First-principles data

| Crystal | Space group | Case | Method | Remark | Result |
|---|---|---|---|---|---|
| Ga4BAs4Sb | R3m, no. 160 | - | TM | - | electronic density of states near the Fermi level (within about 0.2 eV) 0.051 states/eV per atom |
| BiGaTe3 | R3m | - | DFT (r2SCAN) | - | electronic density of states near the Fermi level (within about 0.2 eV) 0.621 states/eV per atom |
| YFe3Ni2 | P6/mmm, no. 191 | - | DFT-PBEsol | - | electronic density of states near the Fermi level (within about 0.2 eV) 1.090 states/eV per atom; DOS spin polarization near E_F -43.34 %; largest local magnetic moment (spin contribution) 2.206 μB |
| Rh8Ge | I4/mmm | +3% biaxial strain in the (110) plane, other dimensions held | DFT-PBEsol | - | electronic density of states near the Fermi level (within about 0.2 eV) 1.581 states/eV per atom; energy relative to the unstrained structure 40.29 meV atom⁻¹; average in-plane stress (tensile positive) 14.51 GPa |
| Ge3S2Te4 | P3m1, no. 156 | +1% equibiaxial strain in (0001) | MVS | - | electronic density of states near the Fermi level (within about 0.2 eV) 0.447 states/eV per atom |
| Sc6AlGaO2 | Fmmm, no. 69 | uniaxial strain ε = -1.5% along [010] | DFT-PBEsol | - | electronic density of states near the Fermi level (within about 0.2 eV) 0.566 states/eV per atom; energy relative to the unstrained structure 2.384 meV atom⁻¹; σ (uniaxial, tension positive) -3.165 GPa |
| FePt3Cd2 | P4/mmm, no. 123 | - | SOGGA | - | electronic density of states near the Fermi level (within about 0.2 eV) 0.536 states/eV per atom; DOS spin polarization near E_F -43.29 %; largest local magnetic moment (spin contribution) 2.992 μB |
| HgSnBi2 | Fm-3m | at 1.5 GPa | hybrid DFT (HSE06) | doubtful | electronic density of states near the Fermi level (within about 0.2 eV) 0.484 states/eV per atom; average v_F 11.23 10⁵ m/s |
| Ba2FeCoO6 | Fm-3m, no. 225 | - | DFT (LDA) | - | electronic density of states near the Fermi level (within about 0.2 eV) 0.485 states/eV per atom; DOS spin polarization near E_F -57.80 %; largest local magnetic moment (spin contribution) 2.573 μB |
| LaIr2Zn2 | I4/mmm, no. 139 | sheared by +3.6% between the [100] and [001] axes | HISS | - | electronic density of states near the Fermi level (within about 0.2 eV) 0.281 states/eV per atom; energy relative to the unstrained structure 2.004 meV atom⁻¹; shearing stress 0.886 GPa |
| W3Ta2MoAl2 | Pm | - | AM05 | - | electronic density of states near the Fermi level (within about 0.2 eV) 0.546 states/eV per atom |
| Zr4GeCdC2 | P-6m2 | - | r2SCAN-L | - | electronic density of states near the Fermi level (within about 0.2 eV) 0.471 states/eV per atom |
| Mg3In2Sn3 | Immm | - | SG4 | - | electronic density of states near the Fermi level (within about 0.2 eV) 0.409 states/eV per atom |
| TiPd | P4/mmm, no. 123 | - | r2SCAN+SOC | - | electronic density of states near the Fermi level (within about 0.2 eV) 1.239 states/eV per atom |
| Au3GaTe4 | I-42m, no. 121 | - | r2SCAN+D3(BJ)-ATM | - | electronic density of states near the Fermi level (within about 0.2 eV) 0.530 states/eV per atom |
| Y2NiAl4Si2 | I4/mmm, no. 139 | - | rMS-RPBEl | - | electronic density of states near the Fermi level (within about 0.2 eV) 0.365 states/eV per atom |
| Zr3Ti3Ir2 | R32 | - | OFR2 | - | electronic density of states near the Fermi level (within about 0.2 eV) 1.232 states/eV per atom |
| NbPt2Se4Te2 | Cm, no. 8 | uniaxial ε_[010] = +1%, ε_⊥ = 0 | EV93 | - | electronic density of states near the Fermi level (within about 0.2 eV) 0.476 states/eV per atom |
| Pd5ZnAl2 | Cmmm, no. 65 | - | WC | - | electronic density of states near the Fermi level (within about 0.2 eV) 0.189 states/eV per atom |
| Ni3AlGe2 | P4/mmm | at 2.5 GPa | DFT-PBEsol | - | electronic density of states near the Fermi level (within about 0.2 eV) 0.387 states/eV per atom |
| ScTaFeGe2 | C2/m, no. 12 | - | DFT-PBEsol | - | electronic density of states near the Fermi level (within about 0.2 eV) 0.464 states/eV per atom; shear modulus (VRH average) 83.21 GPa; polycrystalline Young's modulus (Hill) 213.6 GPa; Poisson's ratio (Hill) 0.283; longitudinal wave speed c_L in a polycrystal 5.468 km s⁻¹; polycrystalline transverse sound velocity 3.006 km s⁻¹ |
| Y3PbC | Pm-3m | +0.8% biaxial strain in the (110) plane | DFT-PBEsol | - | electronic density of states near the Fermi level (within about 0.2 eV) 0.456 states/eV per atom; energy relative to the unstrained structure 1.627 meV atom⁻¹; average in-plane stress (tensile positive) 1.455 GPa |
| Ti2VAu | P4/mmm, no. 123 | - | vdW-DF3-opt1 | - | electronic density of states near the Fermi level (within about 0.2 eV) 1.047 states/eV per atom; average v_F 3.044 10⁵ m/s; total energy with respect to the P42/mmc structure 18.83 meV atom⁻¹ |
| HfTiAu2 | C2/m, no. 12 | uniaxial strain ε = +3.6% along [100] | hybrid DFT (HSE06) | - | electronic density of states near the Fermi level (within about 0.2 eV) 0.313 states/eV per atom; DOS spin polarization near E_F 1.92 %; largest local magnetic moment (spin contribution) 1.306 μB |